| Formula | Case | Functional | Remark | net Pt deposition per ALD cycle at 100 °C [atoms/nm²] |
|---|---|---|---|---|
| thermal ALD of Pt on Pt(111) from Pt(CH3)2(cod), then O3, then H2 | doses: 10 Pa for 2 s then 100 Pa for 10 s then 100 Pa for 10 s, with 5 s purges, cod: 1,5-cyclooctadiene | a mean-field microkinetic model on rev-vdW-DF2 (worse than guessing on published processes) | this model missed its lab check; the precursor already loosens a ligand as it lands; the model has no sink for the precursor's carbon, so any that stays limits growth; no growth of Pt; that may be false, as this functional puts deposition too far uphill | 0.00 |